Calculated properties

When Ba6AuAs (space group P-31c) is calculated with DFT (r2SCAN), the density of states at the Fermi level with spin-orbit coupling is 0.42 per eV per atom.
We ran r2SCAN+rVV10 on KBaCrS4 (space group P2_1/m) and found that its plasma energy ħω_p is 0.68 eV, its root mean square (RMS) electron velocity on the Fermi surface is 1.19 ×10⁵ m/s, its ρλ is 138 ×10⁻¹⁶ Ω m², its plasma frequency along the direction where it is lowest is 0.45 eV, its max. plasma freq. is 0.95 eV and its electrical resistivity times electron mean free path (ρ·λ) for transport along the best axis is 75.1 ×10⁻¹⁶ Ω m².